1. pseudomorphic Mo on Rh(111), 3 monolayers: r²SCAN+rVV10 (remark: the slab's magnetism may be an artefact) surface work function 5.35 eV, nearest-neighbor distance from the first layer to substrate Rh 2.65 Å, first-layer Bader charge per atom 0.30 e, magnitude of the topmost atomic layer's Hirshfeld magnetic moment per atom (spin only) 0.00 μB, d-band center of the topmost atomic layer (E_F = 0) -0.01 eV
2. reaction MoO2I2(g) + 2 NH3(g) → Mo(s) + N2(g) + 2 H2O(g) + 2 HI(g): optB88-vdW//rev-vdW-DF2 (remark: this method missed its lab check, putting depositions too far uphill) electronic energy of reaction 2.46 eV, Δ_rG at 200 °C, p_i = 1 bar for every gas 0.92 eV, Δ_rG at 300 °C, p_i = 1 bar for every gas 0.66 eV, Δ_rG at 400 °C, p_i = 1 bar for every gas 0.40 eV
3. hydroxylated monoclinic HfO₂(-111) with terminal and bridging OH densities of 2.3 and 2.3 nm⁻² respectively, band of the Hf-O stretch of OH bonded to Hf (mixed with the motion of the slab's own bonds; one mode per cell) at the reacting site before the step O-H* + ZnEt2 → O-ZnEt* + C2H6, lateral cell size 1.3 nm²: rev-vdW-DF2 ⟨d⟩ of the stretching bonds 2.050 Å
4. amorphous multicomponent oxide with In, Ga and Zn cations in a mole ratio of 1:3:2, O atom (neighbours Ga at 1.87 Å (which has 3 O), Ga at 2.00 Å (5 O), Ga at 2.01 Å (5 O), In at 2.42 Å (6 O); 2.38 Å from the defect) at an O vacancy holding one H (charge +1; as H on metal; the missing O was bonded to 3 Ga; nearest metals Ga at 1.7 Å, Ga at 2.0 Å, Ga at 2.2 Å, Ga at 3.5 Å and Ga at 3.5 Å): r2SCAN (remark: not checked against measurements; a learned potential made the glass; without the cell's charged background, about 0.2 eV higher per unit of positive charge; with the core hole its sign may differ) initial-state contribution to the O 1s binding energy shift from the average over O atoms in the defect-free film 1.17 eV, O 1s binding energy shift in the initial-state approximation, relative to the same atom without the defect 1.00 eV
5. the gas-phase reaction CH3C(O)OH + Si(CH3)(OSiH3)3 → CH4 + Si(OSiH3)3(OC(O)(CH3)), second reactant: a molecular model of a methyl; surface modeled: a low-k organosilicate: transition-state theory with Eckart tunneling on ωB97M-V//ωB97X-D3(BJ) (remark: not checked against measurements) log₁₀ reaction probability per collision (100 °C, high-pressure limit) -27.1, log₁₀ reaction probability per collision (200 °C, high-pressure limit) -22.9, log₁₀ reaction probability per collision (300 °C, high-pressure limit) -20.2, log₁₀ reaction probability per collision (400 °C, high-pressure limit) -18.2
6. formation of WH(CH₃O)(CO)₅ from W(CO)₅ and CH₃OH by gas-phase oxidative addition: transition-state theory with Eckart tunneling on ωB97M-V//ωB97X-D3(BJ) (remark: this method missed its lab check on rates; may be far slower at low pressure) log₁₀ reaction probability per collision (100 °C, high-pressure limit) -13.9, log₁₀ reaction probability per collision (200 °C, high-pressure limit) -12.0, log₁₀ reaction probability per collision (300 °C, high-pressure limit) -10.7, log₁₀ reaction probability per collision (400 °C, high-pressure limit) -9.8
7. the gas-phase ion-pair formation e⁻ + GeOCl → GeO⁺ + Cl⁻ + e⁻: r²SCAN-D4//ωB97X-D3(BJ) (remark: not checked against measurements) thermodynamic threshold (T = 0 K) 9.01 eV
8. an isolated pair of neutral Ne and Te atoms, lowest electronic state found, relative to the separate atoms: scalar-relativistic LDA (remark: not checked against measurements) pair potential V(r) at r = 1.8 Å 2.771 eV, pair potential V(r) at r = 2 Å 1.551 eV, pair potential V(r) at r = 2.2 Å 0.871 eV, pair potential V(r) at r = 2.4 Å 0.374 eV, pair potential V(r) at r = 2.6 Å 0.134 eV, pair potential V(r) at r = 2.8 Å 0.026 eV
9. CH₃C(O)NCH₂ on the (111) surface of nickel: optB88-vdW//rev-vdW-DF2 (remark: the same calculation in rev-vdW-DF2 missed its lab check) E_ads (negative if bound) -2.19 eV, formation energy referenced to gas-phase CH₄, NH₃, H₂O and H₂ 2.64 eV
10. amorphous Al₂O₃ film on amorphous SiO₂, Al atom (bonded to 5 O at 1.79 to 1.99 Å; 5.6 Å into the amorphous Al2O3 from the interface) in a stack: HSE06 (remark: one small model of the interface) ground-state Al partial charge from intrinsic atomic orbitals 1.32 e
11. a-SiO₂ with a surface OH coverage of 4.1 per nm², tricarbonyl(cycloheptatriene)molybdenum adsorbed, lateral cell area: 1.45 nm²: r²SCAN+rVV10 (remark: not checked against measurements; one patch of a glass that a learned potential made; the slab has a lower form) adsorption energy of the intact molecule, negative when bound -1.15 eV
12. a-Ta₂O₅ with a surface OH coverage of 4.7 per nm², inhibitor layer of acetic acid (bound by AcOH + OH* → C2H3O2* + H2O), lateral cell area: 1.27 nm²: optB88-vdW//r²SCAN+rVV10 (remark: r2SCAN+rVV10 missed its lab check on layers' densities and losses; one patch of a glass that a learned potential made; the slab has a lower form) reaction energy per molecule for raising the grafting density from 0 to 0.8 nm⁻² -0.57 eV, reaction energy per molecule for raising the grafting density from 0.8 to 1.6 nm⁻² -0.51 eV, reaction energy per molecule for raising the grafting density from 1.6 to 2.4 nm⁻² -0.21 eV, reaction energy per molecule for raising the grafting density from 2.4 to 3.1 nm⁻² -0.15 eV, reaction energy per molecule for raising the grafting density from 3.1 to 3.9 nm⁻² -0.16 eV